DFT results

Compound; Symmetry; System; Theory; Remark; Result
TaCo₂Ti; P4/mmm; -; PBEsol; not the ground state; formation energy -0.25 eV atom⁻¹
Fe₂Ti₂Ba₂As₄O; I4/mmm; +2.25% [001]/[110] shear strain; PBEsol; -; "electronic density of states near the Fermi level (within about 0.4 eV) 0.659 states/eV per atom; ΔE vs. the undeformed cell 1.363 meV/atom; stress in shear 1.015 GPa"
GaAg₆Sb; P6̄m2; -; PET-OMAD-S (machine-learned potential); -; elastic stiffness constant C44 4.27 GPa
Ir₂RuWO₈; Cmmm; -3% biaxial strain parallel to (100); PBE; -; V/N 10.7 Å³ per atom